Computed values

optB88-vdW//rev-vdW-DF2 gives the reaction Ir(CH2CHCHCH2)(Cp)* → Ir(Cp)* + CH2CHCHCH2* on Ir(100) (remark: this method puts whole depositions too far uphill) a reaction energy (each species adsorbed separately) of -4.33 eV.

r2SCAN+rVV10//rev-vdW-DF2 predicts that NiCl₂(ad) → NiCl(ad) + Cl(ad) on Al/Ni-terminated NiAl(110) precovered with 12.8 × 10¹⁴ H atoms/cm² (simulation cell of 0.94 nm² in the surface plane) (remark: this method puts whole depositions too far uphill; the layer rearranges into a higher form than its reference, and a lower one may exist) has a reaction energy (each species adsorbed separately) of -0.22 eV.

r2SCAN+rVV10 gives the reaction O-Zr(NMe2)3* + OH → O-Zr(NMe2)2(OH)* + NMe2 (ligand's substitution by a radical; following O-H* + Zr(NMe2)4 → O-Zr(NMe2)3* + HNMe2; the grafted Zr is bonded to one O and one OH of the surface) on α-cristobalite SiO₂(101) with single silanols (one OH per surface Si) at 4.9 per nm² (1.63 nm² slab cell) (remark: not checked against measurements; the starting surface has a lower form) a reaction energy (from the separated reactants to the separated products) of -1.77 eV.

RPBE//rev-vdW-DF2 gives CHOH* → HCO* + H* on the Si/Ti-terminated C54-TiSi₂(131) surface (lattice parameters a < b < c) (remark: not checked against measurements) a reaction energy (each species adsorbed separately) of -0.74 eV.

optB88-vdW//rev-vdW-DF2 gives the step in which adsorbed CHCHCHCHC and adsorbed O react to give adsorbed CCHCHCHC and adsorbed OH on Pt(111) (remark: not checked against measurements) a reaction energy (each species adsorbed separately) of -0.24 eV.

r2SCAN+rVV10//rev-vdW-DF2 predicts that the reaction CH3CH2CHC* → CH3CHCHC* + H* on Rh(100) (remark: not checked against measurements) has a reaction energy (each species adsorbed separately) of -0.27 eV.

RPBE//rev-vdW-DF2 gives the reaction N(CH3)2* → CH3N* + CH3* on Al-terminated D023-ZrAl3(110) (remark: not checked against measurements) a reaction energy (each species adsorbed separately) of -0.07 eV.

RPBE//r2SCAN+rVV10 gives the etch step (*Si)Ge(OH)3 + H2O(g) + H2O(g) → *SiH + Ge(OH)4(g) + H2O(g) (H2O breaking the last Ge-Si back bond, with a second H2O as the proton's relay; once the site has reacted with 2 H2O) on Si0.5Ge0.5(100)-(2×1), with one H on each dimer atom (at the Ge that starts bonded to O at 1.78, O at 1.79, O at 1.80 and Si at 2.39 Å, whose 2.39 Å bond breaks, 1.22 nm² cell) (remark: not checked against measurements; may include the relief of strain in an etched pit; one random arrangement of the alloy) a reaction energy (from the separated reactants to the separated products) of -0.51 eV, a reaction energy (from the separated reactants to the adsorbed products, before desorption) of -0.42 eV and a desorption energy of both gaseous products of -0.09 eV.

RPBE//rev-vdW-DF2 gives H₂O* → OH* + H* on ethylbenzene-precovered Ru(10-15) (1.8 molecules/nm²) (1.69 nm² cell, PhEt: ethylbenzene) (remark: not checked against measurements) a reaction energy (each species adsorbed separately) of -0.70 eV.

PBE0-D3(BJ) on r2SCAN+rVV10 geometries predicts that the reaction Zr-O + HBr → Zr-Br + H-O of one molecule with one Zr-O bond in amorphous ZrO2 (at one 2.38 Å bond picked as typical, with the attacked Zr bonded to 6 O, and the leaving O to 4 Zr at angles of 86°, 92° and 92° to the bond) (remark: the same calculation in r2SCAN+rVV10 missed its lab check on reaction energies; a learned potential made the glass; other bonds change too; the search is unsure in glasses with a metal; the molecule falls apart with no barrier) has a reaction energy (from the free gas and the empty glass, negative if favourable) of 1.55 eV.

optB88-vdW//rev-vdW-DF2 predicts that the reaction CO* → C* + O* on Si-terminated HfSi(210) (axes b < c < a) (remark: not checked against measurements; the surface itself rearranges) has a reaction energy (each species adsorbed separately) of -1.12 eV.

rev-vdW-DF2 predicts that the reaction Hf(MeCp)(NH)* → Hf(MeCp)N* + H* on Hf/N-terminated HfN(100) (remark: this method puts whole depositions too far uphill) has a reaction energy (each species adsorbed separately) of 0.56 eV.

rev-vdW-DF2 predicts that the surface reaction HCOOH* → HCO* + OH* on Mo(110) precovered with 2.3 (Cp)/nm² (simulation cell of 1.75 nm² in the surface plane) (remark: not checked against measurements) has a reaction energy (each species adsorbed separately) of -1.28 eV.

optB88-vdW//rev-vdW-DF2 predicts that cyclo[CH₂CH₂CH₂CH₂CH₂]* → cyclo[CH₂CH₂CH₂CH₂CH]* + H* on Si/Ti-terminated Ti₅Si₃(0001) (remark: not checked against measurements; the program warned about an electronic state) has a reaction energy (each species adsorbed separately) of -1.93 eV.

RPBE//rev-vdW-DF2 predicts that the reaction Al(N(CH3)2)2(iPr-amd)* → Al(N(CH3)2)(iPr-amd)* + N(CH3)2* on Al/Cu-terminated η2-CuAl(001) (axes b < c < a) (iPr-amd: N,N'-diisopropylacetamidinate) (remark: this method puts whole depositions too far uphill) has a reaction energy (each species adsorbed separately) of -0.28 eV.

RPBE//rev-vdW-DF2 gives the dissociation of adsorbed CH₃CO into adsorbed CH₂CO and H on the Al/Ru-terminated RuAl(110) surface (remark: not checked against measurements) a reaction energy (each species adsorbed separately) of 0.14 eV.

HSE06-D3(BJ)//r2SCAN+rVV10 gives the etch step (*NH)2(*O)Si(OH) + HF(g) → (*NH)2SiF(OH) + *OH (HF breaking the Si-O back bond) on NH₂/OH/NH-terminated a-Si₂N₂O (1.7, 3.4 and 3.4 groups/nm², respectively) (Si center, neighbors before reaction O (1.62 Å), O (1.66 Å), N (1.70 Å) and N (1.73 Å), scission of the 1.66 Å bond, 1.18 nm² cell) (remark: not checked against measurements; one patch of a glass that a learned potential made; one site of one small amorphous model; the product has a lower form; the surface is metastable, as it has a lower form) a reaction energy (from the separated reactants to the product, at the best site found) of -0.71 eV.

rev-vdW-DF2//r2SCAN+rVV10 gives the etch step (*Ge)SiCl3 → *GeCl + SiCl2(g) (SiCl2 leaving) on Ge(111), with one H on each top Ge atom (1.25 nm² cell) (remark: r2SCAN+rVV10 missed its lab check on desorption) a reaction energy (to the separated products) of 2.01 eV.

RPBE//rev-vdW-DF2 predicts that adsorbed CH₃I → adsorbed CH₃ + adsorbed I on θ-CuAl₂(101) with Al/Cu termination (remark: not checked against measurements) has a reaction energy (each species adsorbed separately) of -1.56 eV.

rev-vdW-DF2 predicts that Si₃H₈* → SiH₃SiHSiH₃* + H* on the Si-terminated tetragonal WSi₂(112) surface with 4.8 CH₃/nm² preadsorbed (simulation cell of 1.24 nm² in the surface plane) (remark: not checked against measurements; the layer rearranges into a higher form than its reference, and a lower one may exist) has a reaction energy (each species adsorbed separately) of 0.07 eV.

r2SCAN+rVV10//rev-vdW-DF2 gives the reaction Al(N(CH₃)₂)2* → Al(N(CH₃)₂)* + N(CH₃)₂* on Al-terminated Ni₂Al₃(10-11) (remark: this method puts whole depositions too far uphill) a reaction energy (each species adsorbed separately) of -0.09 eV.

optB88-vdW//rev-vdW-DF2 gives the reaction cyclo[C(CH3)(NCH3)N(CH3)Si]* → SiC(CH3)(NCH3)2* on Co(0001) (remark: not checked against measurements) a reaction energy (each species adsorbed separately) of 0.47 eV.

r2SCAN+rVV10//rev-vdW-DF2 gives MoOBr₃* → MoBr₃* + O* on the Si-terminated (10-11) surface of hexagonal MoSi₂ (remark: this method puts whole depositions too far uphill; the surface itself rearranges) a reaction energy (each species adsorbed separately) of -0.22 eV.

rev-vdW-DF2 on r2SCAN+rVV10 geometries gives the reaction Si-CH3 + HBr → Si-Br + CH4 of one molecule with one Si-CH3 bond in amorphous hydrogenated silicon carbide (a-SiC:H) containing 42 at.% hydrogen (Si₄₀C₄₄H₆₀ model) (reacting bond Si–C, d = 1.87 Å, one site picked for a low TS, attacked Si: 1 H, 3 C neighbours, leaving C: 3 H, 1 Si neighbours at 107°, 112°, 114° to the bond) (remark: the same calculation in r2SCAN+rVV10 missed its lab check on reaction energies; the glass is a bond-switching model) a reaction energy (from the free gas and the empty glass, with the by-product removed to the gas, negative if favourable) of -1.19 eV.